compound, theory, remark, thermochemical threshold at 0 K [eV]
gas-phase ion-pair formation e⁻ + SiH3(NHtBu) → SiH2(NHtBu)⁺ + H⁻ + e⁻, ωB97M-V//ωB97X-D3(BJ), not checked against measurements, 9.19